D022 Pd3Ta; hybrid DFT (HSE06); density of states within about 0.2 eV of the Fermi level: 0.269 states/eV per atom; mean Fermi velocity: 6.895 10⁵ m/s; shear modulus (Hill average): 95.40 GPa; Young's modulus (Hill average): 251.6 GPa; elastic constant C11: 310.3 GPa; elastic constant C12: 210.4 GPa
Al6BAs7 (#160); mBEEF; computed band gap: 0.79 eV
WInOCl4 (C2/m), on the lattice of WInOBr4; DFT (LDA) (remark: doubtful: the average over energy may be far from the value at the Fermi level itself, and can even change the other way); density of states within about 0.2 eV of the Fermi level: 0.734 states/eV per atom
NiMnO2F2 (Cmmm); r2SCAN+rVV10 (remark: not the ground state); density of states within about 0.2 eV of the Fermi level: 0.548 states/eV per atom; spin polarisation near the Fermi level: 98.89 %; largest spin moment on one atom: 3.317 μB
Ga2Al4Au3La3 (#8), +3.6% shear, axes [001] and [010]; DFT (PBEsol); density of states within about 0.4 eV of the Fermi level: 0.519 states/eV per atom; energy relative to the unstrained cell: 2.482 meV/atom; shear stress: 1.004 GPa
AlCu4Ag2 (#44); DFT (r2SCAN); formation energy: 0.02 eV per atom
ordered In0.2Sc0.8N (#87); DFT (PBEsol); elastic constant C13: 120.4 GPa; elastic constant C33: 377.4 GPa; elastic constant C44: 153.9 GPa; Poisson's ratio (Hill average): 0.219; longitudinal speed of sound in a polycrystal: 8.639 km/s; transverse speed of sound in a polycrystal: 5.181 km/s
Na2ScSbSe4 (P2/m); hybrid DFT (HSE06) (remark: doubtful); mean electron effective mass: 0.31 electron masses
ilmenite-type TiZnO3; HSE06+BSE; binding energy of the lowest direct exciton: 0.420 eV; refractive index at 589 nm with excitons: 2.421
Al7PN2Sb4 (#160); PET-OMAD-S (machine-learned potential); lowest optical phonon at the zone centre (negative if imaginary): -62.94 cm⁻¹
YIn2ScN4 (#25), constrained to the ScGa2YN4 lattice; r2SCAN50; computed band gap: 5.06 eV
Al6Te2Se3S (#156), ε_biax = -1% in the (0001) plane; rev-vdW-DF2; hole mass (harmonic mean over directions): 0.331 m_e; energy relative to the unstrained cell: 1.799 meV/atom; mean in-plane stress, positive in tension: -1.061 GPa
Fe2Co3Ga (P-3m1), +3% biaxial strain in the (0001) plane, other dimensions held; DFT (PBEsol) (remark: doubtful); energy relative to the unstrained cell: 28.94 meV/atom
full-Heusler Co2CrGe, ε_biax = -1.5% in the (110) plane; DFT (PBEsol); volume: 11.1 Å³ per atom
AlMoTi2 (#123); DFT (r2SCAN); density of states within about 0.2 eV of the Fermi level: 0.610 states/eV per atom; mean Fermi velocity: 3.859 10⁵ m/s; shear modulus (Hill average): 62.56 GPa; Young's modulus (Hill average): 164.0 GPa; elastic constant C11: 238.9 GPa; elastic constant C12: 111.1 GPa
K3SeO4F (#140); DFT (r2SCAN); volume: 16.8 Å³ per atom